Computed values

orthorhombic titanium monosilicide (TiSi) (Pnma), vacancy-mediated Cd diffusion, on the Si site, paired with a V_Si, axes b < c < a, rich limits from the pure elements or spontaneous vacancy formation, competing phases ignored
functional: r²SCAN
remark: this method missed its lab check; an upper bound; diffusion in real samples may be far faster
diffusion activation energy at the equilibrium vacancy concentration under Ti-rich conditions: 4.25 eV
diffusion activation energy at the equilibrium vacancy concentration under Si-rich conditions: 5.86 eV

hexagonal tantalum mononitride (TaN) (P-6m2), vacancy-mediated Ca diffusion, Ta sublattice, paired with V_Ta, rich limits at the elemental references or the onset of spontaneous vacancy formation, other compounds not considered
functional: PBEsol on r2SCAN geometries
remark: the same calculation in r2SCAN missed its lab check; a structure wasn't relaxed in its final electronic state; diffusion in real samples may be far faster
diffusion activation energy at the equilibrium vacancy concentration under Ta-rich conditions: 6.69 eV
diffusion activation energy at the equilibrium vacancy concentration under N-rich conditions: 4.02 eV